Calculated properties

When a 2D sheet of Al5 Ga4 In3 Se10 Te2 is calculated with PBE+D4 (remark: doubtful: it includes the strain energy of another functional's geometry), the energy of mixing from In4Ga2TeSe5 and Al4Ga2TeSe5 as such sheets is -1.274 meV/atom. We ran PBE on a 2D sheet of Al3 Ga2 In1 Se5 Te1 (remark: doubtful: it includes the strain energy of another functional's geometry) and found that its energy of mixing from In4Ga2TeSe5 and Al4Ga2TeSe5 as such sheets is -3.301 meV/atom. When a 2D sheet of Al1 Ga4 In7 Se10 Te2 is calculated with PBE (remark: doubtful: it includes the strain energy of another functional's geometry), the energy of mixing from In4Ga2TeSe5 and Al4Ga2TeSe5 as such sheets is -0.360 meV/atom.